* the gas-phase reaction BHF2 → BHF + F: a collision-limit estimate on ωB97M-V//PBE0-D3(BJ) (remark: not checked against measurements) upper-limit estimate of log10(k$_{∞}$ / s⁻¹) at T = 200 °C -62.3, upper-limit estimate of log10(k$_{∞}$ / s⁻¹) at T = 300 °C -48.4, upper-limit estimate of log10(k$_{∞}$ / s⁻¹) at T = 400 °C -38.6
* gas-phase reaction [ZrCl4]2 → 2 ZrCl4: a collision-limit estimate on r2SCAN-D4//PBE0-D3(BJ) (remark: not checked against measurements; at the collision or kT/h limit) upper-limit estimate of log10(k$_{∞}$ / s⁻¹) at T = 200 °C 13.0
* gas-phase reaction [AlMe2(SH)]2 → 2 AlMe2(SH): a collision-limit estimate on PBE0-D3(BJ) (remark: not checked against measurements) upper-limit estimate of log10(k$_{∞}$ / s⁻¹) at T = 200 °C 2.1, upper-limit estimate of log10(k$_{∞}$ / s⁻¹) at T = 300 °C 5.2, upper-limit estimate of log10(k$_{∞}$ / s⁻¹) at T = 400 °C 7.3
* the gas-phase reaction Pd(C5Me5)2 → Pd(C5Me5) + C5Me5: a collision-limit estimate on r2SCAN-D4//PBE0-D3(BJ) (remark: not checked against measurements; a ground state's spin is unsure) upper-limit estimate of log10(k$_{∞}$ / s⁻¹) at T = 200 °C -6.5, upper-limit estimate of log10(k$_{∞}$ / s⁻¹) at T = 300 °C -1.5, upper-limit estimate of log10(k$_{∞}$ / s⁻¹) at T = 400 °C 2.0
* gas-phase reaction MoCp(CO)2(NO) → MoCp(CO)2 + NO: a collision-limit estimate on CCSD(T)//PBE0-D3(BJ) (remark: not checked against measurements; a ground state's spin is unsure) upper-limit estimate of log10(k$_{∞}$ / s⁻¹) at T = 200 °C -19.6, upper-limit estimate of log10(k$_{∞}$ / s⁻¹) at T = 300 °C -12.9, upper-limit estimate of log10(k$_{∞}$ / s⁻¹) at T = 400 °C -8.1
* gas-phase reaction CF4 → CF3 + F: a collision-limit estimate on ωB97M(2)//PBE0-D3(BJ) (remark: not checked against measurements) upper-limit estimate of log10(k$_{∞}$ / s⁻¹) at T = 200 °C -41.1, upper-limit estimate of log10(k$_{∞}$ / s⁻¹) at T = 300 °C -30.7, upper-limit estimate of log10(k$_{∞}$ / s⁻¹) at T = 400 °C -23.4
* the gas-phase reaction GaCpCl2 → GaCpCl + Cl: a collision-limit estimate on CCSD(T)//PBE0-D3(BJ) (remark: not checked against measurements) upper-limit estimate of log10(k$_{∞}$ / s⁻¹) at T = 200 °C -27.1, upper-limit estimate of log10(k$_{∞}$ / s⁻¹) at T = 300 °C -19.3, upper-limit estimate of log10(k$_{∞}$ / s⁻¹) at T = 400 °C -13.9
* gas-phase reaction Si(OMe)3(OEt) → Si(OMe)2(OEt) + OMe: a collision-limit estimate on PBE0-D3(BJ) (remark: not checked against measurements) upper-limit estimate of log10(k$_{∞}$ / s⁻¹) at T = 200 °C -34.2, upper-limit estimate of log10(k$_{∞}$ / s⁻¹) at T = 300 °C -24.8, upper-limit estimate of log10(k$_{∞}$ / s⁻¹) at T = 400 °C -18.2